Crystal, Space group, Case, Functional, Result
cobalt aluminide(112̄0) slab, No. 187, 6.8 Å thick film, DFT (LDA), net spin moment 0.3 μB/atom
Fe3Ag, Pm-3m, -, MACE-MPA-0 (machine-learned potential), Voigt–Reuss–Hill shear modulus 50.08 GPa; aggregate Young's modulus Y (VRH) 135.5 GPa; highest Gamma-point phonon wavenumber of the calculated cell 229.0 cm-1; ΔH_mix from the Fm3̄m end members Ag and Fe 256.2 meV per atom; Voigt-Reuss-Hill Poisson ratio ν_VRH 0.353; polycrystalline longitudinal sound velocity 5.097 km/s
AlBAs₂(112̄0) slab, No. 160, 9.3 Å thick film, DFT-PBE, computed E_gap 0.4 eV
TiSn4S10, C2/m, "sheet, 1 layer", PBE+D3(BJ), cleavage energy E_cl 0.4 J m-2